{"formula": "HfPdAl", "sg": "F-43m", "case": "(110) surface, 6.5 Å thick film", "xc": "DFT (LDA)", "work function [eV]": 4.17}
{"formula": "SnSiC2", "sg": "I-42d", "case": "(110) surface, 5.0 Å thick film", "xc": "rev-vdW-DF2", "work function [eV]": 5.07}
{"formula": "MoSi2-type Au2Al", "sg": "I4/mmm", "case": "(001) surface, 17.5 Å thick film", "xc": "DFT (PBEsol)", "work function [eV]": 4.96}
{"formula": "C49-TiSi2", "case": "(001) surface, 7.1 Å thick film", "xc": "DFT (LDA)", "work function [eV]": 4.67, "experimental value": "TiSi2 (Fddd): work function = 3.95 eV"}